triclinic samarium borate (SmBO₃) (space group P1̄, no. 2)
functional: DFT (r2SCAN)
ν of the strongest IR band: 1338 cm^-1
integrated intensity of the strongest infrared absorption band: 1052 km/mol
combined IR intensity of all vibrational modes: 4525 km/mol
largest ωLO among the polar modes: 1463 cm^-1